Calculated properties

monoclinic N3S4Br (space group #11)
functional: the Bethe-Salpeter equation (on r²SCAN's bands)
BSE binding energy of the lowest singlet exciton: 1.111 eV
exciton singlet–triplet splitting: 245.8 meV

LiGeTaO5 (space group Cc), gap: HSE06
functional: the Bethe-Salpeter equation (on r²SCAN's bands)
BSE binding energy of the lowest singlet exciton: 1.009 eV
energy of the first bright exciton relative to the lowest singlet exciton: 327 meV
first bright exciton's total oscillator strength: 0.67 per nm³
polarization-maximized oscillator strength of the lowest bright excitonic transition: 2.0 per nm³
exciton singlet–triplet splitting: 221.0 meV

AlBO3 (space group Pbca)
functional: the Bethe-Salpeter equation (on r²SCAN's bands)
BSE binding energy of the lowest singlet exciton: 0.684 eV
energy of the first bright exciton relative to the lowest singlet exciton: 474 meV
splitting between the lowest singlet and the first non-dark singlet: 45 meV
exciton singlet–triplet splitting: 75.0 meV

triclinic Ca2H(BH4)3 (space group #1), gap: HSE06
functional: the Bethe-Salpeter equation (on r²SCAN's bands)
BSE binding energy of the lowest singlet exciton: 1.882 eV
energy of the first bright exciton relative to the lowest singlet exciton: 0.000 meV
splitting between the lowest singlet and the first non-dark singlet: 0.000 meV
first bright exciton's total oscillator strength: 0.54 per nm³
polarization-maximized oscillator strength of the lowest bright excitonic transition: 1.6 per nm³
exciton singlet–triplet splitting: 523.9 meV

cubic Mg2SiO4 (space group #227)
functional: the Bethe-Salpeter equation (on r²SCAN's bands)
BSE binding energy of the lowest singlet exciton: 0.654 eV
energy of the first bright exciton relative to the lowest singlet exciton: 121 meV
first bright exciton's total oscillator strength: 5.38 per nm³
polarization-maximized oscillator strength of the lowest bright excitonic transition: 5.4 per nm³

Cs2HfF6 (space group Fm-3m)
functional: the Bethe-Salpeter equation (on r²SCAN's bands)
BSE binding energy of the lowest singlet exciton: 3.238 eV
energy of the first bright exciton relative to the lowest singlet exciton: 97 meV
first bright exciton's total oscillator strength: 0.54 per nm³
polarization-maximized oscillator strength of the lowest bright excitonic transition: 0.5 per nm³
exciton singlet–triplet splitting: 375.4 meV

La2ICl2 (space group C2/m), gap: HSE06
functional: the Bethe-Salpeter equation (on r²SCAN's bands)
BSE binding energy of the lowest singlet exciton: 0.273 eV
energy of the first bright exciton relative to the lowest singlet exciton: 103 meV
first bright exciton's total oscillator strength: 0.22 per nm³
polarization-maximized oscillator strength of the lowest bright excitonic transition: 0.7 per nm³
exciton singlet–triplet splitting: 145.2 meV

LiAlS2 (space group Pna21)
functional: the Bethe-Salpeter equation (on r²SCAN's bands)
BSE binding energy of the lowest singlet exciton: 0.711 eV
splitting between the lowest singlet and the first non-dark singlet: 0.000 meV
exciton singlet–triplet splitting: 149.1 meV

hexagonal RbSrYF6 (space group #174)
functional: the Bethe-Salpeter equation (on r²SCAN's bands)
BSE binding energy of the lowest singlet exciton: 1.437 eV
energy of the first bright exciton relative to the lowest singlet exciton: 40 meV
exciton singlet–triplet splitting: 151.3 meV

cubic Cs2MgHgF6 (space group #225)
functional: the Bethe-Salpeter equation (on r²SCAN's bands)
BSE binding energy of the lowest singlet exciton: 1.875 eV
splitting between the lowest singlet and the first non-dark singlet: 734 meV
exciton singlet–triplet splitting: 943.9 meV

monoclinic Ba2SiO3(CO3) (space group #4), gap: HSE06
functional: the Bethe-Salpeter equation (on r²SCAN's bands)
BSE binding energy of the lowest singlet exciton: 2.702 eV
energy of the first bright exciton relative to the lowest singlet exciton: 1801 meV
first bright exciton's total oscillator strength: 0.22 per nm³
polarization-maximized oscillator strength of the lowest bright excitonic transition: 0.7 per nm³
exciton singlet–triplet splitting: 265.5 meV

Cs3Sn3SiCl13 (space group P-3)
functional: the Bethe-Salpeter equation (on r²SCAN's bands)
BSE binding energy of the lowest singlet exciton: 1.877 eV
energy of the first bright exciton relative to the lowest singlet exciton: 49 meV
splitting between the lowest singlet and the first non-dark singlet: 49 meV
first bright exciton's total oscillator strength: 0.33 per nm³
polarization-maximized oscillator strength of the lowest bright excitonic transition: 0.5 per nm³
exciton singlet–triplet splitting: 1308.3 meV

tetragonal BaReO3N (space group #76)
functional: the Bethe-Salpeter equation (on r²SCAN's bands)
BSE binding energy of the lowest singlet exciton: 2.085 eV
energy of the first bright exciton relative to the lowest singlet exciton: 246 meV
splitting between the lowest singlet and the first non-dark singlet: 12 meV
first bright exciton's total oscillator strength: 0.13 per nm³
polarization-maximized oscillator strength of the lowest bright excitonic transition: 0.4 per nm³
exciton singlet–triplet splitting: 304.3 meV

CsLiSO4 (space group P63)
functional: the Bethe-Salpeter equation (on r²SCAN's bands)
BSE binding energy of the lowest singlet exciton: 1.287 eV
splitting between the lowest singlet and the first non-dark singlet: 0.000 meV
exciton singlet–triplet splitting: 145.0 meV

orthorhombic Y(OH)F2·H2O (space group #62)
functional: the Bethe-Salpeter equation (on r²SCAN's bands)
BSE binding energy of the lowest singlet exciton: 1.185 eV
energy of the first bright exciton relative to the lowest singlet exciton: 4 meV
splitting between the lowest singlet and the first non-dark singlet: 4 meV
first bright exciton's total oscillator strength: 0.42 per nm³
polarization-maximized oscillator strength of the lowest bright excitonic transition: 1.3 per nm³
exciton singlet–triplet splitting: 237.8 meV

AlPO4 (space group Cc)
functional: the Bethe-Salpeter equation (on r²SCAN's bands)
BSE binding energy of the lowest singlet exciton: 1.278 eV
exciton singlet–triplet splitting: 173.8 meV

trigonal LuGeCl7 (space group #147)
functional: the Bethe-Salpeter equation (on r²SCAN's bands)
BSE binding energy of the lowest singlet exciton: 2.984 eV
energy of the first bright exciton relative to the lowest singlet exciton: 663 meV
splitting between the lowest singlet and the first non-dark singlet: 663 meV
first bright exciton's total oscillator strength: 0.22 per nm³
polarization-maximized oscillator strength of the lowest bright excitonic transition: 0.3 per nm³
exciton singlet–triplet splitting: 434.4 meV

tetragonal Cs2KBiBr6 (space group #87)
functional: the Bethe-Salpeter equation (on r²SCAN's bands)
BSE binding energy of the lowest singlet exciton: 1.140 eV
energy of the first bright exciton relative to the lowest singlet exciton: 0.000 meV
first bright exciton's total oscillator strength: 0.38 per nm³
polarization-maximized oscillator strength of the lowest bright excitonic transition: 1.1 per nm³
exciton singlet–triplet splitting: 709.2 meV

wulfenite (PbMoO4) (space group #88)
functional: the Bethe-Salpeter equation (on r²SCAN's bands)
BSE binding energy of the lowest singlet exciton: 0.532 eV
energy of the first bright exciton relative to the lowest singlet exciton: 0.000 meV
first bright exciton's total oscillator strength: 4.32 per nm³
polarization-maximized oscillator strength of the lowest bright excitonic transition: 6.5 per nm³
exciton singlet–triplet splitting: 129.8 meV

cubic Cs2PbF6 (space group #225)
functional: the Bethe-Salpeter equation (on r²SCAN's bands)
BSE binding energy of the lowest singlet exciton: 2.824 eV
energy of the first bright exciton relative to the lowest singlet exciton: 544 meV
first bright exciton's total oscillator strength: 1.73 per nm³
polarization-maximized oscillator strength of the lowest bright excitonic transition: 1.7 per nm³
exciton singlet–triplet splitting: 912.8 meV

trigonal LuAlWO6 (space group #149)
functional: the Bethe-Salpeter equation (on r²SCAN's bands)
BSE binding energy of the lowest singlet exciton: 1.042 eV
exciton singlet–triplet splitting: 464.4 meV

monoclinic Fr3AlCl6 (space group #11)
functional: the Bethe-Salpeter equation (on r²SCAN's bands)
BSE binding energy of the lowest singlet exciton: 0.789 eV
splitting between the lowest singlet and the first non-dark singlet: 216 meV
exciton singlet–triplet splitting: 126.1 meV

cubic RbNaZrF6 (space group #216)
functional: the Bethe-Salpeter equation (on r²SCAN's bands)
BSE binding energy of the lowest singlet exciton: 3.957 eV
energy of the first bright exciton relative to the lowest singlet exciton: 487 meV
splitting between the lowest singlet and the first non-dark singlet: 203 meV
first bright exciton's total oscillator strength: 0.34 per nm³
polarization-maximized oscillator strength of the lowest bright excitonic transition: 0.3 per nm³
exciton singlet–triplet splitting: 321.5 meV

bronze-phase TiO2
functional: the Bethe-Salpeter equation (on r²SCAN's bands)
BSE binding energy of the lowest singlet exciton: 0.729 eV
energy of the first bright exciton relative to the lowest singlet exciton: 8 meV
first bright exciton's total oscillator strength: 0.43 per nm³
polarization-maximized oscillator strength of the lowest bright excitonic transition: 1.3 per nm³
exciton singlet–triplet splitting: 38.5 meV
observed: TiO2 (rutile, P42/mnm): exciton binding energy = 4 meV

monoclinic Li3LuO3 (space group #14)
functional: the Bethe-Salpeter equation (on r²SCAN's bands)
BSE binding energy of the lowest singlet exciton: 1.309 eV
energy of the first bright exciton relative to the lowest singlet exciton: 32 meV
splitting between the lowest singlet and the first non-dark singlet: 0.000 meV
first bright exciton's total oscillator strength: 0.93 per nm³
polarization-maximized oscillator strength of the lowest bright excitonic transition: 2.8 per nm³
exciton singlet–triplet splitting: 170.2 meV

tetragonal Si2O3(SO4) (space group #92)
functional: the Bethe-Salpeter equation (on r²SCAN's bands)
BSE binding energy of the lowest singlet exciton: 1.855 eV
energy of the first bright exciton relative to the lowest singlet exciton: 1256 meV
splitting between the lowest singlet and the first non-dark singlet: 944 meV
first bright exciton's total oscillator strength: 0.20 per nm³
polarization-maximized oscillator strength of the lowest bright excitonic transition: 0.6 per nm³

Na4NbS2F3 (space group R3m)
functional: the Bethe-Salpeter equation (on r²SCAN's bands)
BSE binding energy of the lowest singlet exciton: 0.240 eV

tetragonal NaAlSiS4 (space group #82)
functional: the Bethe-Salpeter equation (on r²SCAN's bands)
BSE binding energy of the lowest singlet exciton: 1.042 eV
energy of the first bright exciton relative to the lowest singlet exciton: 0.000 meV
first bright exciton's total oscillator strength: 0.41 per nm³
polarization-maximized oscillator strength of the lowest bright excitonic transition: 0.6 per nm³
exciton singlet–triplet splitting: 361.8 meV

rhombohedral MgGe(BO3)2 (space group #148), gap: HSE06
functional: the Bethe-Salpeter equation (on r²SCAN's bands)
BSE binding energy of the lowest singlet exciton: 0.972 eV
energy of the first bright exciton relative to the lowest singlet exciton: 0.000 meV
first bright exciton's total oscillator strength: 1.42 per nm³
polarization-maximized oscillator strength of the lowest bright excitonic transition: 2.1 per nm³
exciton singlet–triplet splitting: 285.6 meV

orthorhombic BaSrTiO4 (space group #63), gap: HSE06
functional: the Bethe-Salpeter equation (on r²SCAN's bands)
BSE binding energy of the lowest singlet exciton: 1.073 eV
exciton singlet–triplet splitting: 205.0 meV

cristobalite-like BPO4
functional: the Bethe-Salpeter equation (on r²SCAN's bands)
BSE binding energy of the lowest singlet exciton: 1.356 eV
energy of the first bright exciton relative to the lowest singlet exciton: 625 meV
first bright exciton's total oscillator strength: 0.13 per nm³
polarization-maximized oscillator strength of the lowest bright excitonic transition: 0.4 per nm³
exciton singlet–triplet splitting: 421.4 meV

cubic Ba2InNbO6 (space group #225)
functional: the Bethe-Salpeter equation (on r²SCAN's bands)
BSE binding energy of the lowest singlet exciton: 1.061 eV
energy of the first bright exciton relative to the lowest singlet exciton: 498 meV
splitting between the lowest singlet and the first non-dark singlet: 498 meV
first bright exciton's total oscillator strength: 2.66 per nm³
polarization-maximized oscillator strength of the lowest bright excitonic transition: 2.7 per nm³
exciton singlet–triplet splitting: 266.5 meV